LDA run on Pb1 Se5 Sn4 (space group No. 139) finished: bulk modulus = 60 GPa
rev-vdW-DF2 run on ordered PbTe0.5Se0.5 (space group No. 123) finished: density = 8.027 g/cm³, mean distance to the nearest neighbour = 3.178 Å, mean distance from Se to its 6 nearest neighbours = 3.179 Å, mean distance from Te to its 6 nearest neighbours = 3.179 Å